Computed values

Crystal & System & Functional & Remark & Barrier for 10 Å migration out of its deepest site [eV] \\
\hline
Ga atom dissolved interstitially in amorphous InGaZnO₄ & q = +3, cell-to-cell mean & DD-PBE0 on r²SCAN geometries & not checked against measurements; a learned potential made the glass & 2.99 \\
Li atom dissolved interstitially in amorphous ZnSnO₃ & q = +1, cell-to-cell mean & DD-PBE0 on r²SCAN geometries & not checked against measurements; a learned potential made the glass & 1.58 \\
Rb atom dissolved interstitially in amorphous Al₂O₃ & q = +1, cell-to-cell mean & DD-PBE0 on r²SCAN geometries & not checked against measurements; a learned potential made the glass; a lower path may be missing & 4.79 \\
Co atom dissolved interstitially in amorphous Si₃N₄ & q = +1, cell-to-cell mean & r²SCAN & not checked against measurements; a learned potential made the glass; the guest binds to a flaw of the glass in some cells; a lower path may be missing & 2.58 \\
Al atom dissolved interstitially in amorphous Ta₃N₅ & q = +3, cell-to-cell mean & DD-PBE0 on r²SCAN geometries & not checked against measurements; a learned potential made the glass; a lower path may be missing & 3.17 \\
single Cu impurity in hydrogenated a-SiC with 42% H & q = +1, cell-to-cell mean & PBEsol on r²SCAN geometries & not checked against measurements; the glass is a bond-switching model & 1.69 \\
an extra Li atom in amorphous ZrO2 & charge +1, mean over cells & r²SCAN & not checked against measurements; a learned potential made the glass & 2.28 \\
interstitial La in a-SiCN:H with 39 at.% H & q = +1, cell-to-cell mean & PBEsol on r²SCAN geometries & not checked against measurements; the glass is a bond-switching model; a lower path may be missing & 3.85 \\
Rb atom dissolved interstitially in amorphous Si₃N₄ & q = +1, cell-to-cell mean & DD-PBE0 on r²SCAN geometries & not checked against measurements; a learned potential made the glass; the guest binds to a flaw of the glass in some cells; a lower path may be missing & 6.82 \\
interstitial Ga in a-SiCN:H with 39 at.% H & q = 0, cell-to-cell mean & r²SCAN+rVV10 on r²SCAN geometries & not checked against measurements; the glass is a bond-switching model; a lower path may be missing; charge or spin leaves the guest in some cells & 1.74 \\
an extra Rb atom in hydrogenated amorphous silicon nitride (SiN:H) with 20% H & charge +1, mean over cells & HSE06 on r²SCAN geometries & not checked against measurements; the glass is a bond-switching model; the guest binds to a flaw of the glass in some cells; a lower path may be missing & 2.55 \\
Mg dissolved interstitially in low-k organosilicate glass (SiCOH) with two CH3 groups for every three Si & q = +2, cell-to-cell mean & PBEsol on r²SCAN geometries & not checked against measurements; the glass is a bond-switching model; a saddle is unconfirmed & 1.98 \\
an extra Sn atom in fluorosilicate glass (SiOF) with 7% F & charge +1, mean over cells & DD-PBE0 on r²SCAN geometries & not checked against measurements; the glass is a bond-switching model; a lower path may be missing & 1.12 \\
extra K atom in OSG (SiCOH) in which one quarter of the bridges are CH₂ & q = +1, cell-to-cell mean & HSE06 on r²SCAN geometries & not checked against measurements; the glass is a bond-switching model & 1.02 \\
Sn interstitial in hydrogenated amorphous silicon nitride (a-SiN:H, 20 at.% H) & q = 0, cell-to-cell mean & PBEsol on r²SCAN geometries & not checked against measurements; the glass is a bond-switching model; a lower path may be missing; the guest binds to a flaw of the glass in some cells & 2.61 \\
an extra Al atom in amorphous ZrO2 & charge +3, mean over cells & DD-PBE0 on r²SCAN geometries & not checked against measurements; a learned potential made the glass; a lower path may be missing & 3.63 \\